DFT results

Formula & Space group & Theory & Formation energy [eV per atom] \\
\hline
B2Er2Li2O10Te & P2_1/c & r²SCAN & -2.7 \\
Cs6PbSe4 & P6_3mc & r2SCAN+rVV10 & -1.2 \\
Ca3MgTe4 & Cmmm & r2SCAN+rVV10 & -1.7 \\
CuAlBr4 & P-42c & r2SCAN+rVV10 & -1.0 \\
H5Mn8 & P-4m2 & r²SCAN & 0.0 \\
Ge3Se2Te & P3m1 & r2SCAN+rVV10 & -0.1 \\
Ag4Ho3Sn4 & Immm & r²SCAN & -0.5 \\
Mo5Nb6Pt & Immm & GGA-PBEsol & -0.2 \\